Simulation summary

ZrNb3C4 (R-3m); CHGNet 0.3.0 (machine-learned potential); volume per atom: 11.8 Å³/atom